Computed values

ordered HfS0.25Se1.75 (space group P3m1, No. 156) by r²SCAN+D3(BJ) -> electron band mass 0.50 mₑ
Sn3MgO4 (space group Amm2) by r²SCAN+rVV10 -> electron band mass 0.31 mₑ
BaSrAuO2I (space group C2/m, No. 12) by TASK (remark: doubtful) -> electron band mass 0.71 mₑ
NaIH6 (space group R-3m, No. 166) by vdW-DF-C09 (remark: doubtful) -> electron band mass 0.26 mₑ
BeAg2GeS4 (space group I-4) by r²SCAN+D3(BJ)-ATM -> electron band mass 0.24 mₑ
Ba2SnPb3O6 (space group P1, No. 1) by DFT-PBEsol (remark: doubtful) -> electron band mass 0.70 mₑ
Na4AuBr3 (space group Cmmm, No. 65) by LDA (VWN) -> electron band mass 0.35 mₑ
CsTl2NbSe4 (space group I-42m, No. 121) by vdW-DF-cx (remark: doubtful) -> electron band mass 1.07 mₑ
K3MgCdBiO6 (space group C2) by DFT (r2SCAN) -> electron band mass 0.45 mₑ
ordered Ga0.5Al0.5Te (space group Pnma, No. 62) by DFT (LDA) -> electron band mass 0.39 mₑ
CsZnCdBO3Cl2 (space group R3, No. 146) by DFT (LDA) -> electron band mass 0.51 mₑ
Ca2ZnO3 (space group P-3m1) by DFT (r2SCAN) -> electron band mass 0.40 mₑ
Cd2PbZnSe4 (space group I-42m, No. 121) by PBEsol+U -> electron band mass 0.29 mₑ
Ni2TaPO7 (space group Cm, No. 8) by DFT (r2SCAN) (remark: not the ground state; doubtful) -> electron band mass 2.27 mₑ
Ca4H7F (space group P-43m, No. 215) by DFT (r2SCAN) -> electron band mass 0.61 mₑ
ordered CuIn0.5Ga0.5S2 (space group I-42m, No. 121) by LMBJ -> electron band mass 0.22 mₑ